DFT results

Task: estimate the r2SCAN+D3(BJ) result for Zr₂SSeTe₂ (#156).
Answer: lowest zone-center optical phonon frequency (negative if imaginary) 23.83 1/cm

Task: estimate the HSE06 hybrid DFT result for Sc$_3$Mn$_2$Pd (P4/mmm, #123).
Answer: lowest zone-center optical phonon frequency (negative if imaginary) 92.23 1/cm

Q: What does DFT (PBEsol) give for CdHg3TeSe3 (Cm)?
A: The lowest zone-center optical phonon frequency (negative if imaginary) is 20.89 1/cm.

Q: What does SevenNet-l3i5 (machine-learned potential) give for Na$_2$PbGeSe$_4$ (Cm, #8)?
A: The lowest zone-center optical phonon frequency (negative if imaginary) is 39.54 1/cm.